LDA run on As₂BeSi (R3m) (remark: doubtful: the gap is so narrow that the bands may be crossed or inverted) finished: calculated band gap E_g = 0.04 eV